Calculated properties

When a surface Ir atom (bonded to 9 Ir, and to Al of the adsorbate; level with the adsorbate-free surface's top heavy atom) beside intact adsorbed AlMe2Cl on adsorbate-free Ir (111) facet (coverage 0.98 per nm²) is calculated with r2SCAN on r2SCAN+rVV10 geometries (remark: partly dissociated, with a bond stretched by over 18%), the Bader effective charge of iridium in the ground state is -0.54 e and the Bader charge of Ir with the core hole (hole charge included) is -0.64 e.